Calculated properties

crystal, space group, system, method, remark, result
hexagonal Co, P6₃/mmc, "brittle cleavage on a (0001) plane containing an interstitial hydrogen layer, Γ_H = 4.78 nm⁻² (1 per 4 primitive 2D cells), cell charge q = 0, cleaved between atomic planes spaced by 1.98 Å", DFT-PBEsol, -, traction at a rigid opening displacement of 0.25 Å 27.7 GPa; traction at a rigid opening displacement of 0.45 Å 34.3 GPa; traction at a rigid opening displacement of 0.52 Å 34.7 GPa; traction at a rigid opening displacement of 0.65 Å 33.6 GPa; traction at a rigid opening displacement of 0.9 Å 28.4 GPa; traction at a rigid opening displacement of 1.4 Å 16.2 GPa
the reaction (CH3)2NNH2* → N(CH3)2* + NH2* on W(110), -, -, optB88-vdW//rev-vdW-DF2, the same calculation in rev-vdW-DF2 missed its lab check, "E_TS − E_IS, with the adsorbed reactant as initial state 0.25 eV; saddle-point energy with respect to the gaseous reactant -1.63 eV"
sapphire (Al₂O₃), -, "Fᵢ, lowest-energy state along the hop path", DFT-PBEsol, a rival form or path lies close; not checked against measurements, "lowest principal value of the elastic dipole tensor for q = +1, E_F = E_VBM (positive = expansive) 13.1 eV; elastic dipole tensor, middle principal component, q = +1, E_F at VBM, positive if the defect expands the lattice 19.2 eV; elastic dipole tensor, max. principal value (q = +1, E_F at VBM, > 0 for expansion) 21.2 eV"
m-HfO₂, -, "Sr(Hf), total magnetic moment 2 μB for q = +2 and 1 μB for q = +1, metastable configuration at q = +1", DD-r2SCAN, the host itself traps this carrier about as well, trap level E_t − E_v (2+/1+) 0.92 eV; trap depth E_c − E_t (2+/1+) 5.66 eV
bare Ru(0001), -, "reaction Ru(chd)(CO)3 → C9H7O3Ru* + H* (by C-H scission; Ru(chd)(CO)3 = tricarbonyl(1,3-cyclohexadiene)ruthenium) at a full inhibitor layer of bis(dimethylamino)dimethylsilane (bound by SiMe2(NMe2)2 → SiC6H17N2* + ½ H2; 1.9 per nm²), 1.57 nm² cell, gas at 10 Pa", transition-state theory on rev-vdW-DF2//r2SCAN+rVV10, "not checked against measurements; an unconfirmed saddle; the inhibitors move aside, over an unknown barrier; with estimated vibrations", "activation energy of the reaction from the adsorbed state, from the local Arrhenius slope at 250 °C 0.98 eV; log10 k_fwd (k_fwd in s⁻¹, adsorbed reactant) at 250 °C 0.8; log10 of the reaction probability per impingement at T = 250 °C -13.7"
amorphous phase of In-Ga-Zn-O with 3:1:1 cation stoichiometry, -, "Zn atom (bonded to 5 O; 2.87 Å from the defect) at interstitial H (charge +1; as a hydroxyl; nearest metals Zn at 2.4 Å, Zn at 2.4 Å, In at 2.6 Å, Zn at 2.8 Å and Zn at 2.9 Å)", HSE06 on r2SCAN geometries, "such values missed their lab check; a learned potential made the glass; the sign means little, as η is near 1", ⁶⁷Zn quadrupole coupling constant (C_Q) -26.6 MHz
A-La₂O₃, -, "V(La), total magnetic moment 1 μB for q = 0 and 0 μB for q = -1, metastable configuration at q = -1", DFT-r2SCAN, "the same atoms are lower as another defect; such barriers missed their lab check, and real ones can be far lower", "classical thermal barrier for electron capture from the 1D configuration-coordinate model, starting charge state 0 1.19 eV"
amorphous InGaZnO₄ generated with a cooling rate of 270 K/ps, -, "O atom (neighbours Zn at 2.03 Å (which has 5 O), In at 2.05 Å (6 O), In at 2.14 Å (4 O); 3.57 Å from the defect) at an O vacancy holding one H (charge -1; as H on metal; the missing O was bonded to 1 In, 1 Ga and 1 Zn; nearest metals Zn at 1.6 Å, In at 2.0 Å, Ga at 2.5 Å, Zn at 3.1 Å and Zn at 3.5 Å)", LAK on r2SCAN geometries, "such values missed their lab check; a learned potential made the glass; it may ionize in a larger cell; metals trap two of the electrons, and in HSE06 such forms are almost never as stable as charge +1; includes a lasting rearrangement of the glass", ¹⁷O NMR quadrupolar coupling parameter C_Q 4.76 MHz; EFG tensor asymmetry 0.07
NH₃-assisted hydrolysis of the Ge–Si bond in the SiGe cluster model GeH₂(SiH₃)-SiH₃ in aqueous solution, -, "extra explicit H2O: 3, etchant: 1 mol/L, pathway: direct, no adduct", r2SCAN-D4/SMD//B3LYP-D4, this method missed its lab check, "G(reactant complex) − G(separated reactants) at 25 °C 28.0 kJ/mol; Gibbs free energy of the intermediate (bond cleaved, new group on the central atom) relative to the separated reactants at 25 °C 136.7 kJ/mol; TS2 free energy referenced to the free reactants (H-transfer step, T = 25 °C) 134.1 kJ/mol; free energy of the product complex with respect to the isolated reactants at 25 °C 38.5 kJ/mol"
acid attack by aqueous H₃O⁺ on the silicon nitride model cluster Si(NHSiH₃)₂F-NHSiH₃ with hydrolysis of its Si–N bond, -, "extra explicit waters: 3, etchant: 1 M, mechanism: associative", r2SCAN-D4/SMD//B3LYP-D4, this method missed its lab check, "relative Gibbs energy of intermediate 3 (adduct, 25 °C, separated reactants = 0) 7.8 kJ/mol; TS4 Gibbs energy ΔG referenced to the separate reactants at 25 °C (Si–N bond rupture) 20.2 kJ/mol; free energy of the product complex with respect to the isolated reactants at 25 °C -36.3 kJ/mol"
reaction Rh(chd)* + O* → Rh* + cyclo[CH(O)CHCH2CH2CHCH]* on Rh(211), -, "chd: 1,3-cyclohexadiene", r2SCAN+rVV10//rev-vdW-DF2, this method puts whole depositions too far uphill; the slab's lower magnetic state isn't used, reaction energy for separately adsorbed reactants and products 1.36 eV
reaction SiH2Cl2* → SiHCl2* + H* on Si-terminated CoSi2(111) precovered with 5.4 SiCl per nm², -, cell cross-section 1.12 nm^2, rev-vdW-DF2, this method missed its lab check on clean surfaces' barriers, "E_TS − E_IS, with the adsorbed reactant as initial state 0.75 eV; E_TS − E(separately adsorbed products) 1.05 eV; saddle-point energy with respect to the gaseous reactant 0.24 eV"
wurtzite-type GaN with dysprosium substituted on 25% of the cation sites, -, "zero stress, single Ga₃₆Dy₁₂N₄₈ SQS, homogeneous polarization switching via the nonpolar h-BN-like phase", DFT (LDA), not checked against measurements, "polarization reversal barrier 304.1 meV per formula unit; relative energy of the reversed state (initial state = 0, dopants not redistributed) 8.9 meV per formula unit; half of the polarisation reversal 2P_s along the c-axis 116.3 μC/cm²"
diamond cubic Si, Fd-3m, "interstitial Ti, net spin 3 μB at charge +1 and 2 μB at charge 0", DD-r2SCAN, "this level is far from its measurements; such barriers missed their lab check, and real ones can be far lower", "Marcus electron-capture barrier, q = +1 0.06 eV"
"free-standing Hf₀.₅Zr₀.₅O₂ slab (parent phase: monoclinic P21/c, orientation: (111), cation layers: 5)", -, "alternating Hf/Zr layers, coverage of 4 HF per 49 Å² surface cell on each side", r2SCAN+rVV10, not checked against measurements, "surface energy γ (mean of both faces, relative to the crystal and free HF at 0 K) -0.8 J m⁻²; relative energy (references: bulk monoclinic P21/c and free HF, 0 K) -253.3 meV per cation; mean HF uptake energy per molecule, relative to the adsorbate-free film (negative if downhill) -1.890 eV"
gaseous SiEtCl3, -, name: trichloro(ethyl)silane, binary-encounter-Bethe (BEB) theory on Hartree-Fock orbitals with an ωB97M-V threshold, not checked against measurements, electron-impact TICS at 12 eV 0.0964 Å²; electron-impact TICS at 15 eV 1.37 Å²; electron-impact TICS at 20 eV 5.31 Å²; electron-impact TICS at 30 eV 11.0 Å²; electron-impact TICS at 50 eV 15.7 Å²; electron-impact TICS at 70 eV 16.7 Å²
the gas-phase ion-pair formation e⁻ + CF2=CH → CF2C⁺ + H⁻ + e⁻, -, "parent molecule: 2,2-difluorovinyl radical", ωB97M-V//ωB97X-D3(BJ), not checked against measurements, thermodynamic threshold energy at 0 K 14.22 eV
"otherwise H-terminated Si₀.₅Ge₀.₅(001)-(2×1), coherently strained to Si (−2.0% strain)", -, "reaction Ge2H6(g) → GeH3* + GeH3* (dissociative adsorption) at the two atoms of one dimer (bare Ge and bare Ge), periodic surface cell, 2.36 nm²", r2SCAN+rVV10, one random arrangement of the alloy, "Ge-Ge distance at the transition state (a bond that the reaction forms, shorter of two) 2.78 Å; Ge-Ge distance at the transition state (a bond that the reaction forms, longer of two) 2.99 Å; d(Ge–Ge) at the TS (bond cleaved) 2.65 Å; lower bound on the imaginary mode frequency at the first-order saddle point 206 cm⁻¹"
HfCl₄ on the (0001) face of low-quartz SiO₂ bearing 9.7 geminal silanol groups per nm², -, molecularly adsorbed at 0.70 per nm², rev-vdW-DF2//r2SCAN+rVV10, the same calculation in r2SCAN+rVV10 missed its lab check, ΔE_ads (negative means binding) -0.83 eV
"Sc- and F-doped o-HfO₂ (Pca2₁), Sc on 3.12% of cation sites and F on 1.56% of anion sites", -, "zero stress, one Hf₃₁ScO₆₃F special quasirandom structure (SQS)", HSE06 on r2SCAN+rVV10 geometries, not checked against measurements, calculated bandgap (counting any defect levels) 6.1 eV
gas-phase dissociative electron attachment e⁻ + SiF3(OPh) → SiF2(OPh) + F⁻, -, -, ωB97M-V//ωB97X-D3(BJ), not checked against measurements, thermodynamic threshold energy at 0 K 3.70 eV
an O vacancy near the interface of Si4O5N2 on Si(001), -, "2.8 Å into the amorphous Si4O5N2 from interface 1, at a site bonded to 2 Si, Fermi level at the VBM of Si, against O2 molecules", HISS, one site in one model; not checked against measurements, formation energy (q = +2) 6.95 eV; formation energy (q = +1) 6.75 eV
amorphous phase of In-Ga-Zn-O with 5:1:3 cation stoichiometry, -, "O atom (neighbours Zn at 1.97 Å (which has 4 O), In at 2.13 Å (5 O), In at 2.22 Å (4 O), In at 2.35 Å (6 O); 2.66 Å from the defect) at an O vacancy (charge 0; the missing O was bonded to 3 In and 1 Ga; nearest metals In at 2.0 Å, In at 2.1 Å, In at 2.3 Å, Ga at 2.6 Å and In at 3.5 Å), 1 eV line broadening, absolute energy scale set by the measured peak of ZnO", r2SCAN with a full core hole, such values missed their lab check; a learned potential made the glass; it may ionize in a larger cell, "onset energy of the oxygen K-edge NEXAFS spectrum at the 0.25 Mb level 531.10 eV; centroid energy of the O K-edge absorption spectrum between 528 and 548 eV 538.16 eV; oxygen K-edge absorption peak energy (1st of 2 peaks) 533.8 eV; E_peak (O K-edge XAS, 2nd of 2 peaks) 535.5 eV"
MoS₂/WS₂/MoS₂ trilayer with AbA BcB CbC stacking (bottom to top), -, "stacking written from the bottom layer up, anion sites capitalized, lattice mismatch fully accommodated by strain", optB86b-vdW, not checked against measurements, valence-band maximum (VBM) vs. vacuum above the slab -5.495 eV; conduction band edge with respect to the vacuum level above the slab -4.421 eV